First-principles data

[transition-state theory on rev-vdW-DF2 with r2SCAN+rVV10's prefactor] single Si adatom on bare Si(100), with buckled dimers (p(2×2)) (remark: the same calculation in r2SCAN+rVV10 missed its lab check on barriers; the search for paths was incomplete; probably depends on the cell's size): hopping rate per path in the easiest direction at 25 °C = 2600 s⁻¹, hopping rate per path in the easiest direction at 100 °C = 200000 s⁻¹, hopping rate per path in the easiest direction at 250 °C = 2.9e+07 s⁻¹, hopping rate per path in the easiest direction at 400 °C = 4.5e+08 s⁻¹
[DFT (r2SCAN)] amorphous In-Ga-Zn oxide (In:Ga:Zn = 10:1:1), O atom (bonded to 3 In at 2.02 to 2.09 Å), defect-free, quenched sample 4 (remark: such values missed their lab check; a learned potential made the glass): ¹⁷O quadrupole coupling constant (C_Q) = 4.84 MHz, asymmetry ηQ of the quadrupole coupling tensor = 0.30